First-principles data

compound  symmetry  method  result
CoLa2Sb4  P-4m2  r2SCAN, from the Fermi surface  mean plasma frequency 3.70 eV
TiMnSm2O6  P21/c  Boltzmann equation in r2SCAN+U  share of the lattice thermal conductivity that is tunnelling between modes at 300 K by the Boltzmann equation in r2SCAN+U 12.16 %; mean width of the phonons, as a share of their frequency, at 300 K by the Boltzmann equation in r2SCAN+U 3.20 %